Computed values

* model SiOCH: methylated a-SiO2, 2.8 Si-CH3 nm⁻², 1.4 OH nm⁻², reaction O-H* + Ru(cymene)(chd) → O-Ru(cymene)(chd·H)* (Ru(cymene)(chd) = (1,3-cyclohexadiene)(p-cymene)ruthenium) at a full inhibitor layer of (dimethylamino)trimethylsilane (bound by SiMe3(NMe2) + H* → SiC3H9* + C2H7N; 0.7 per nm²), in-plane cell area 1.45 nm², pressure of the gas 10 Pa: transition-state theory on ωB97M-V//r2SCAN+rVV10 (remark: not checked against measurements; from a constrained structure, not a true saddle; one patch of a glass that a learned potential made; the product can fall back, so it assumes a further step that takes 1 s; the slab may have a lower form; with estimated vibrations) log10(r_net / s⁻¹) per site at 150 °C, competing reactions neglected -14.0, log10(r_net / s⁻¹) per site at 250 °C, competing reactions neglected -12.2, log10(r_net / s⁻¹) per site at 350 °C, competing reactions neglected -12.5